PBEsol+DMFT at 600 K with a fixed double counting, paramagnetic run on Pd12Co4S7 (#217), double counting: fixed, bands: pbesol, kelvin: 600 finished: largest persistent on-site moment along one axis in the paramagnetic DMFT solution = 1.66 Bohr magnetons, max. local √⟨m_z²⟩ (DMFT) = 1.88 Bohr magnetons
r²SCAN+rVV10 run on MoCdTe2 (#167) finished: cell volume per atom = 28.4 Å3/atom
HSE06 hybrid DFT run on Rh2S3 (#148) finished: calculated smallest valence-to-conduction band separation at the same k-point = 0.96 eV; vs lab value: Rh2S3 (orthorhombic, Pbcn): band gap = 0.8 eV (thermal gap)
r2SCAN meta-GGA run on BeCdO2 (#113) finished: mass per unit volume = 6.19 g/cm3, energy above the lowest-energy combination of other phases = 89 meV per atom, E_coh = 4.67 eV/atom
r²SCAN+U run on MoScO3 (#161), (11-23) face finished: surface energy per unit area = 1.76 J m-2
r²SCAN+rVV10 run on ZrSe4 (#15) finished: mass per unit volume = 4.99 g/cm3, energy above the lowest-energy combination of other phases = 87 meV per atom, E_coh = 4.27 eV/atom
r2SCAN meta-GGA run on Ba3Cu2Ga (C2/m) finished: mass per unit volume = 4.68 g/cm3, energy above the lowest-energy combination of other phases = 32 meV per atom, E_coh = 2.95 eV/atom, DOS(E_F) = 0.63 per eV per atom
derived from diffusion Monte Carlo on cohesion (with LDA's fixed nodes) and from the RPA on formation and cohesion (on r²SCAN's orbitals) run on Si2B11P (#36) finished: RPA underbinding in the cohesive energy = 0.38 eV/atom